{"compound": "a-In-Zn-O (cation ratio In:Zn = 5:1)", "system": "O atom (bonded to 3 In; 2.92 Å from the defect) (the lower in shift of 2 such) at interstitial H (charge -1; as H on metal; nearest metals In at 1.8 Å, In at 2.6 Å, In at 2.7 Å, In at 3.0 Å and In at 3.1 Å)", "method": "DFT-r2SCAN", "remark": "not checked against measurements; a learned potential made the glass; usually not the lowest form at this charge; without the cell's charged background, about 0.2 eV higher per unit of positive charge; with the core hole its sign may differ", "initial-state chemical shift of the O 1s binding energy from its mean in the defect-free film [eV]": -0.58, "initial-state O 1s core-level binding energy shift relative to the same atom in the defect-free structure [eV]": -0.23}
{"compound": "amorphous InGaZnO4 of low density (5.24 g/cm³)", "system": "O atom (bonded to 2 In and 1 Ga; 2.17 Å from the defect) at interstitial H (charge +1; as a hydroxyl; nearest metals In at 2.4 Å, In at 2.6 Å, Ga at 2.9 Å, Ga at 3.0 Å and Zn at 3.2 Å)", "method": "DFT-r2SCAN", "remark": "not checked against measurements; a learned potential made the glass; without the cell's charged background, about 0.2 eV higher per unit of positive charge; with the core hole its sign may differ", "initial-state chemical shift of the O 1s binding energy from its mean in the defect-free film [eV]": -0.39, "initial-state O 1s core-level binding energy shift relative to the same atom in the defect-free structure [eV]": 0.11}
{"compound": "amorphous In-Ga-Zn-O (In:Ga:Zn = 1:3:6)", "system": "O atom (bonded to 1 In, 1 Ga and 1 Zn; 3.39 Å from the defect) at interstitial H (charge -1; as H on metal; nearest metals Ga at 1.7 Å, Zn at 1.8 Å, Ga at 2.2 Å, Ga at 2.6 Å and In at 3.5 Å)", "method": "DFT-r2SCAN", "remark": "not checked against measurements; a learned potential made the glass; usually not the lowest form at this charge; without the cell's charged background, about 0.2 eV higher per unit of positive charge; with the core hole its sign may differ", "initial-state chemical shift of the O 1s binding energy from its mean in the defect-free film [eV]": -0.36, "initial-state O 1s core-level binding energy shift relative to the same atom in the defect-free structure [eV]": -0.17}
{"compound": "amorphous In-Ga-Zn-O (In:Ga:Zn = 1:2:1)", "system": "O atom (bonded to 1 In and 2 Ga; 3.08 Å from the defect) at interstitial H (charge -1; as H on metal; nearest metals Zn at 1.7 Å, Ga at 1.9 Å, Ga at 2.5 Å, Ga at 2.8 Å and Zn at 3.1 Å)", "method": "DFT-r2SCAN", "remark": "not checked against measurements; a learned potential made the glass; usually not the lowest form at this charge; includes a lasting rearrangement of the glass; without the cell's charged background, about 0.2 eV higher per unit of positive charge; with the core hole its sign may differ", "initial-state chemical shift of the O 1s binding energy from its mean in the defect-free film [eV]": 0.14, "initial-state O 1s core-level binding energy shift relative to the same atom in the defect-free structure [eV]": 0.18}
{"compound": "a-In-Zn-O (cation ratio In:Zn = 1:2)", "system": "O atom (bonded to 3 In and 2 Zn; 3.44 Å from the defect) at interstitial H (charge +1; as a hydroxyl; nearest metals Zn at 2.3 Å, Zn at 2.4 Å, In at 2.4 Å, Zn at 2.4 Å and In at 2.8 Å)", "method": "DFT-r2SCAN", "remark": "not checked against measurements; a learned potential made the glass; without the cell's charged background, about 0.2 eV higher per unit of positive charge; with the core hole its sign may differ", "initial-state chemical shift of the O 1s binding energy from its mean in the defect-free film [eV]": -0.16, "initial-state O 1s core-level binding energy shift relative to the same atom in the defect-free structure [eV]": 0.16}
{"compound": "amorphous In-Ga-Zn-O (In:Ga:Zn = 4:1:1)", "system": "O atom (bonded to 3 In and 1 Zn; to 2 In and 1 Zn without the defect; 3.71 Å from the defect) at an O vacancy holding one H (charge -1; as H on metal; the missing O was bonded to 2 In, 1 Ga and 1 Zn; nearest metals Zn at 1.8 Å, In at 1.8 Å, Zn at 2.5 Å, In at 2.7 Å and In at 3.5 Å)", "method": "DFT-r2SCAN", "remark": "not checked against measurements; a learned potential made the glass; it may ionize in a larger cell; metals trap two of the electrons, and in HSE06 such forms are almost never as stable as charge +1; without the cell's charged background, about 0.2 eV higher per unit of positive charge; with the core hole its sign may differ", "initial-state chemical shift of the O 1s binding energy from its mean in the defect-free film [eV]": -0.33, "initial-state O 1s core-level binding energy shift relative to the same atom in the defect-free structure [eV]": 0.12}
{"compound": "amorphous In-Ga-Zn-O (In:Ga:Zn = 1:3:2)", "system": "O atom (bonded to 2 Ga and 1 Zn; 3.38 Å from the defect) at an O vacancy (charge +2; the missing O was bonded to 1 In, 1 Ga and 1 Zn; nearest metals Zn at 2.4 Å, In at 2.5 Å, Ga at 2.8 Å, Zn at 3.1 Å and Zn at 3.3 Å)", "method": "DFT-r2SCAN", "remark": "not checked against measurements; a learned potential made the glass; without the cell's charged background, about 0.2 eV higher per unit of positive charge; with the core hole its sign may differ", "initial-state chemical shift of the O 1s binding energy from its mean in the defect-free film [eV]": -0.66, "initial-state O 1s core-level binding energy shift relative to the same atom in the defect-free structure [eV]": -0.39}
{"compound": "Ga2O3 (amorphous)", "system": "O atom (bonded to 3 Ga; 2.65 Å from the defect) (the 2nd highest in shift of 3 such) at an O vacancy holding two H (charge +2; as one H on metal and a hydroxyl; the missing O was bonded to 3 Ga; nearest metals Ga at 1.8 Å, Ga at 1.9 Å, Ga at 2.4 Å, Ga at 3.1 Å and Ga at 3.5 Å)", "method": "DFT-r2SCAN", "remark": "not checked against measurements; a learned potential made the glass; without the cell's charged background, about 0.2 eV higher per unit of positive charge; with the core hole its sign may differ", "initial-state chemical shift of the O 1s binding energy from its mean in the defect-free film [eV]": -0.27, "initial-state O 1s core-level binding energy shift relative to the same atom in the defect-free structure [eV]": 0.38}